Simulation summary

Compound, Symmetry, Functional, Volume [Å³ per atom]
ReNi2Ir3, "P-62m, hexagonal", r²SCAN, 13.1
NpAu2Ge2, "I4/mmm, tetragonal", r²SCAN, 20.2
Ge2AsNCl2, "Pc, monoclinic", rev-vdW-DF2, 24.0
CuAlPN3, "P2_1, monoclinic", r2SCANh, 10.0
Ba2PH, "R-3m, rhombohedral", r2SCAN+rVV10, 30.1
WMoC, Pca21, r²SCAN, 12.4
Mn2Fe3F15, "C2, monoclinic", r2SCAN+U, 12.7
Cs4MgCdSe4, "I222, orthorhombic", r2SCAN+rVV10, 37.2